Calculated properties

lead tin telluride (PbSn₄Te₅) (space group I4/mmm, #139), (1 1 0) surface plane, 12.9 Å film by PBE => ionization potential (IP) 4.17 eV
niobium vanadium selenide (Nb₃VSe₈) (space group P3m1, #156) by PBE+D3(BJ) => density of states within about 0.4 eV of the Fermi energy 0.652 states/eV per atom, spin polarization around the Fermi energy -8.18 %, largest on-site spin moment 0.836 μB
thortveitite (scandium disilicate), (1 1 0) surface plane, 15.4 Å film by PBE => nearest-neighbor distance averaged over all atoms 1.721 Å, z_max − z_min of the slab's atomic positions 14.45 Å, shortest interatomic distance d_min 1.622 Å
tantalum tungsten molybdenum phosphide (TaWMoP₃) (space group P3m1, #156), V_P[0] center (next to 3 Mo and 3 Ta), 24-atom cell by r²SCAN => density of states within about 0.4 eV of the Fermi energy 0.491 states/eV per atom
MgZn3O4 (space group Cm), (010) surface, 4.9 Å film by PET-MAD-S 1.6 (machine-learned potential) => surface energy 1.30 J m⁻²
titanium molybdenum carbide (TiMoC) (space group P3m1, #156), (112̄0) surface plane, 6.0 Å film by LDA => density of states within about 0.2 eV of the Fermi energy 0.898 states/eV per atom
KTaO₃ (KTO) (space group Pm3̄m, #221) by revPBE => calculated VBM–CBM gap 2.20 eV [experimental value: band gap 3.5 eV (perovskite, approximate)]
sodium gold antimonide (Na₃Au₃Sb₂) (space group R3̄m, #166) by PBE => formation enthalpy -0.38 eV per atom